Simulation summary

Ba₂MoO₄ (space group I4/mmm, no. 139) by SevenNet-l3i5 (machine-learned potential) → min. optical phonon freq. at Γ (imag. as negative) 75.28 1/cm
MgZrRhCu (space group F-43m) by r2SCAN → ΔE_f -0.44 eV/atom
RbCsCaH4 (space group I4mm) by HISS+SOC → theoretical band gap 4.66 eV
SnGeSi₄ (space group P3m1, no. 156), pressurized to 1 GPa by PET-OMat-S (machine-learned potential) → volume 22.9 Å^3/atom
ZnNi₂AuN (space group P4/mmm, no. 123), constrained to the MgNi₂AuN lattice by HSE06 → theoretical band gap 0.00 eV
Ca₄AlGa₃O₁₀ (space group Fmm2, no. 42) by PBEsol → theoretical band gap 2.71 eV
InGaB₂P₄ (space group Amm2, no. 38) by PET-MAD-S 1.6 (machine-learned potential) → volume 16.8 Å^3/atom
HfTiB₄ (space group P6/mmm, no. 191) by r2SCAN → B_0 260 GPa